formula; system; functional; remark; result
HfO2:B (Pca2₁, 6.25% cation-site substitution, 1.56% of O sites vacant for charge balance); zero stress, single Hf30B2O63 SQS, single domain, axis 1 ∥ long axis, axis 3 ∥ P (fluorite reference); r2SCAN+rVV10; not checked against measurements; "piezoelectric constant d33 -2.1 pm/V; piezoelectric constant d31 -2.1 pm/V; piezoelectric constant d32 -2.2 pm/V; piezoelectric constant d15 -0.5 pm/V; piezoelectric constant d24 6.6 pm/V; piezoelectric constant d33,f of a clamped film (along c) -3.44 pm/V"
polar orthorhombic (Pca21) Hf0.5Zr0.5O2 with Al on 3.12% of the cation sites and F on 1.56% of the anion sites; stress-free, one quasi-random Zr16Hf15AlO63F cell, single domain, axis 1 the long one and 3 along the polarization as counted from fluorite; PBEsol; not checked against measurements; "piezoelectric constant d33 -2.1 pm/V; piezoelectric constant d31 -3.4 pm/V; piezoelectric constant d32 -2.4 pm/V; piezoelectric constant d15 -3.8 pm/V; piezoelectric constant d24 8.4 pm/V; piezoelectric constant d33,f of a clamped film (along c) -3.86 pm/V"
Pca2_1 ZrO2:Y with 6.25% Y on the cation sublattice and 1.56% compensating plus 1.56% uncompensated V_O on the O sublattice; zero stress, single Zr30Y2O62 SQS, single domain, axis 1 ∥ long axis, axis 3 ∥ P (fluorite reference); r²SCAN; not checked against measurements; "piezoelectric constant d33 -2.3 pm/V; piezoelectric constant d31 -1.6 pm/V; piezoelectric constant d32 -2.9 pm/V; piezoelectric constant d15 -2.2 pm/V; piezoelectric constant d24 9.7 pm/V; piezoelectric constant d33,f of a clamped film (along c) -3.75 pm/V"
cation-codoped polar orthorhombic ZrO2 containing Ga (3.12% of cation sites) and Nb (3.12% of cation sites); zero stress, single Zr30GaNbO64 SQS, single domain, axis 1 ∥ long axis, axis 3 ∥ P (fluorite reference); PBEsol; not checked against measurements; "piezoelectric constant d33 -2.4 pm/V; piezoelectric constant d31 -3.9 pm/V; piezoelectric constant d32 -3.2 pm/V; piezoelectric constant d15 -4.1 pm/V; piezoelectric constant d24 11.0 pm/V; piezoelectric constant d33,f of a clamped film (along c) -4.63 pm/V"
wurtzite GaN co-doped with Zn (8.33% of cation sites) and Si (8.33% of cation sites); single-domain, fully relaxed Ga40Zn4Si4N48 supercell, one special quasi-random structure; r2SCAN+rVV10; this method missed its lab check; "piezoelectric constant d33 2.6 pm/V; piezoelectric constant d31 -1.4 pm/V; piezoelectric constant d15 -3.2 pm/V; piezoelectric constant d33,f of a clamped film (along c) 1.88 pm/V"
wurtzite AlN co-doped with Be (8.33% of cation sites) and Ge (8.33% of cation sites); single-domain, fully relaxed Al40Be4Ge4N48 supercell, one special quasi-random structure; LDA; the same calculation in r2SCAN+rVV10 missed its lab check; "piezoelectric constant d33 5.7 pm/V; piezoelectric constant d31 -2.3 pm/V; piezoelectric constant d15 -2.9 pm/V; piezoelectric constant d33,f of a clamped film (along c) 4.29 pm/V"
Hf0.5Zr0.5O2:Ba (Pca2₁, 6.25% cation-site substitution, 3.12% of O sites vacant for charge balance); zero stress, single Hf15Zr15Ba2O62 SQS, single domain, axis 1 ∥ long axis, axis 3 ∥ P (fluorite reference); LDA; not checked against measurements; "piezoelectric constant d33 -3.9 pm/V; piezoelectric constant d31 -0.2 pm/V; piezoelectric constant d32 -4.6 pm/V; piezoelectric constant d15 -2.3 pm/V; piezoelectric constant d24 6.2 pm/V; piezoelectric constant d33,f of a clamped film (along c) -5.43 pm/V"
polar orthorhombic (Pca21) HfO2 with Y on 12.5% of the cation sites and compensating vacancies on 3.12% of the O sites, with the dopants filling adjacent cation planes in turn, normal to the polar phase's a axis; stress-free, Hf28Y4O62 cell, single domain, axis 1 the long one and 3 along the polarization as counted from fluorite; PBEsol; not checked against measurements; "piezoelectric constant d33 -2.1 pm/V; piezoelectric constant d31 0.3 pm/V; piezoelectric constant d32 -2.7 pm/V; piezoelectric constant d15 -0.5 pm/V; piezoelectric constant d24 10.7 pm/V; piezoelectric constant d33,f of a clamped film (along c) -2.85 pm/V"
wurtzite-type Al0.75Sc0.25N doped with zinc on 2.08% of the cation sites and oxygen on 2.08% of the anion sites; single-domain, fully relaxed Al35Sc12ZnN47O supercell, one special quasi-random structure; HSE06; the same calculation in r2SCAN+rVV10 missed its lab check; "piezoelectric constant d33 15.1 pm/V; piezoelectric constant d31 -5.6 pm/V; piezoelectric constant d15 -2.7 pm/V; piezoelectric constant d33,f of a clamped film (along c) 9.18 pm/V"
HfO2:Mn (Pca2₁, 3.12% cation-site substitution, 1.56% of O sites vacant for charge balance); zero stress, single Hf31MnO63 SQS, single domain, axis 1 ∥ long axis, axis 3 ∥ P (fluorite reference); HSE06; not checked against measurements; "piezoelectric constant d33 -1.4 pm/V; piezoelectric constant d31 -3.6 pm/V; piezoelectric constant d32 -1.7 pm/V; piezoelectric constant d15 -3.4 pm/V; piezoelectric constant d24 5.5 pm/V; piezoelectric constant d33,f of a clamped film (along c) -2.86 pm/V"
magnesium-doped wurtzite ZnO (58.3% of cation sites); single-domain, fully relaxed Mg28Zn20O48 supercell, one special quasi-random structure; PBEsol; the same calculation in r2SCAN+rVV10 missed its lab check; "piezoelectric constant d33 19.3 pm/V; piezoelectric constant d31 -8.4 pm/V; piezoelectric constant d15 -9.7 pm/V; piezoelectric constant d33,f of a clamped film (along c) 9.31 pm/V"
beryllium-doped wurtzite ZnO (50% of cation sites); single-domain, fully relaxed Zn24Be24O48 supercell, one special quasi-random structure; HSE06; "the same calculation in r2SCAN+rVV10 missed its lab check; functionals disagree widely"; "piezoelectric constant d33 1.2 pm/V; piezoelectric constant d33,f of a clamped film (along c) -0.58 pm/V"
Al0.67Sc0.33N (wurtzite), Si content 12.5% of cation sites, compensating cation vacancies 4.17% of cation sites; single-domain, fully relaxed Al24Sc16Si6N48 supercell, one special quasi-random structure; PBEsol; the same calculation in r2SCAN+rVV10 missed its lab check; "piezoelectric constant d33 19.3 pm/V; piezoelectric constant d31 -6.7 pm/V; piezoelectric constant d15 -3.2 pm/V; piezoelectric constant d33,f of a clamped film (along c) 11.53 pm/V"
indium-doped wurtzite AlN (50% of cation sites); single-domain, fully relaxed Al24In24N48 supercell, one special quasi-random structure; PBEsol; the same calculation in r2SCAN+rVV10 missed its lab check; "piezoelectric constant d33 6.6 pm/V; piezoelectric constant d31 -3.1 pm/V; piezoelectric constant d15 -5.6 pm/V; piezoelectric constant d33,f of a clamped film (along c) 4.48 pm/V"
ZrO2:Sc (Pca2₁, 18.8% cation-site substitution, 4.69% of O sites vacant for charge balance); zero stress, single Zr26Sc6O61 SQS, single domain, axis 1 ∥ long axis, axis 3 ∥ P (fluorite reference); r²SCAN; "not checked against measurements; a more distorted form of the stress-free polar phase is lower; functionals disagree widely"; "piezoelectric constant d33 1.0 pm/V; piezoelectric constant d33,f of a clamped film (along c) 0.99 pm/V"
boron-doped wurtzite GaN (2.08% of cation sites); single-domain, fully relaxed Ga47BN48 supercell, one special quasi-random structure; r²SCAN; the same calculation in r2SCAN+rVV10 missed its lab check; "piezoelectric constant d33 2.3 pm/V; piezoelectric constant d31 -1.2 pm/V; piezoelectric constant d15 -2.7 pm/V; piezoelectric constant d33,f of a clamped film (along c) 1.73 pm/V"
cation-codoped polar orthorhombic HfO2 containing Gd (12.5% of cation sites) and Nb (12.5% of cation sites); zero stress, single Hf24Gd4Nb4O64 SQS, single domain, axis 1 ∥ long axis, axis 3 ∥ P (fluorite reference); LDA; not checked against measurements; "piezoelectric constant d33 -3.6 pm/V; piezoelectric constant d31 -2.1 pm/V; piezoelectric constant d32 -1.8 pm/V; piezoelectric constant d15 -2.2 pm/V; piezoelectric constant d24 9.8 pm/V; piezoelectric constant d33,f of a clamped film (along c) -5.02 pm/V"
polar orthorhombic (Pca21) HfO2 with La on 6.25% of the cation sites, Y on 6.25% of the cation sites and compensating vacancies on 3.12% of the O sites; stress-free, one quasi-random Hf28La2Y2O62 cell, single domain, axis 1 the long one and 3 along the polarization as counted from fluorite; LDA; not checked against measurements; "piezoelectric constant d33 -2.2 pm/V; piezoelectric constant d31 5.1 pm/V; piezoelectric constant d32 -4.2 pm/V; piezoelectric constant d15 3.1 pm/V; piezoelectric constant d24 17.9 pm/V; piezoelectric constant d33,f of a clamped film (along c) -2.02 pm/V"
ytterbium-doped wurtzite AlN (4.17% of cation sites); single-domain, fully relaxed Al46Yb2N48 supercell, one special quasi-random structure; HSE06; the same calculation in r2SCAN+rVV10 missed its lab check; "piezoelectric constant d33 6.2 pm/V; piezoelectric constant d31 -2.5 pm/V; piezoelectric constant d15 -2.9 pm/V; piezoelectric constant d33,f of a clamped film (along c) 4.56 pm/V"
Al0.67Sc0.33N (wurtzite), Ge content 18.8% of cation sites, compensating cation vacancies 6.25% of cation sites; single-domain, fully relaxed Al20Sc16Ge9N48 supercell, one special quasi-random structure; r²SCAN; the same calculation in r2SCAN+rVV10 missed its lab check; "piezoelectric constant d33 20.8 pm/V; piezoelectric constant d31 -6.8 pm/V; piezoelectric constant d15 -2.2 pm/V; piezoelectric constant d33,f of a clamped film (along c) 13.06 pm/V"
yttrium-doped wurtzite AlN (8.33% of cation sites); single-domain, fully relaxed Al44Y4N48 supercell, one special quasi-random structure; r2SCAN+rVV10; this method missed its lab check; "piezoelectric constant d33 7.3 pm/V; piezoelectric constant d31 -3.0 pm/V; piezoelectric constant d15 -3.2 pm/V; piezoelectric constant d33,f of a clamped film (along c) 5.20 pm/V"
scandium-doped wurtzite AlN (16.7% of cation sites); single-domain, fully relaxed Al40Sc8N48 supercell, one special quasi-random structure; PBEsol; -; "piezoelectric constant d33 12.5 pm/V; piezoelectric constant d31 -4.8 pm/V; piezoelectric constant d15 -3.0 pm/V; piezoelectric constant d33,f of a clamped film (along c) 7.99 pm/V"
wurtzite AlN co-doped with Ca (16.7% of cation sites) and Hf (16.7% of cation sites); single-domain, fully relaxed Al32Ca8Hf8N48 supercell, one special quasi-random structure; HSE06; the same calculation in r2SCAN+rVV10 missed its lab check; "piezoelectric constant d33 13.0 pm/V; piezoelectric constant d31 -5.6 pm/V; piezoelectric constant d15 -3.7 pm/V; piezoelectric constant d33,f of a clamped film (along c) 7.22 pm/V"
cadmium-doped wurtzite ZnO (25% of cation sites); single-domain, fully relaxed Zn36Cd12O48 supercell, one special quasi-random structure; PBEsol; "the same calculation in r2SCAN+rVV10 missed its lab check; the gap is narrow, which makes responses unsure"; "piezoelectric constant d33 16.9 pm/V; piezoelectric constant d31 -8.2 pm/V; piezoelectric constant d15 -17.2 pm/V; piezoelectric constant d33,f of a clamped film (along c) 7.47 pm/V"